Computed values

Na$_{3}$FeSc$_{2}$Ir$_{2}$O$_{9}$ in P$\bar{6}$m2, hexagonal / HSE06 / calculated least direct gap 1.61 eV
Al$_{4}$Si$_{4}$C$_{7}$ in R$\bar{3}$m, rhombohedral / r2SCAN / electronic permittivity by r2SCAN 6.96
Mg$_{2}$MnRuN$_{4}$ in P2/m, monoclinic / r2SCAN / largest atomic moment 2.74 μB / magnetisation 0.00 T / size of the spin polarisation at Fermi level 0.00 % / lead of parallel spins over the best other order -56 meV per magnetic atom
TiGeF$_{6}$ in R3, rhombohedral / G₀W₀@r2SCAN / least direct gap by G0W0 from r2SCAN 7.48 eV / excess of the least direct gap over the band gap by G0W0 from r2SCAN 0.08 eV